{"formula": "rock-salt barium selenide", "case": "(001) in-plane biaxial strain of +2%, no out-of-plane cell relaxation", "xc": "PBEsol", "energy relative to the unstrained cell [meV/atom]": 8.228, "mean in-plane stress, positive in tension [GPa]": 1.866}
{"formula": "ordered Ge0.25Si0.75", "sg": "R3m", "xc": "GFN1-xTB (tight binding)", "volume [Å³/atom]": 23}
{"formula": "SrMg2Sb2", "sg": "P-3m1", "case": "fixed CaMg2Sb2 cell", "xc": "PBEsol", "hole mass (harmonic mean over directions) [m_e]": 0.211}
{"formula": "chalcopyrite silver aluminium sulfide", "xc": "PBEsol", "shear modulus (Hill average) [GPa]": 21.15, "Young's modulus (Hill average) [GPa]": 57.98, "elastic constant C11 [GPa]": 95.47, "elastic constant C12 [GPa]": 66.18, "elastic constant C13 [GPa]": 65.08}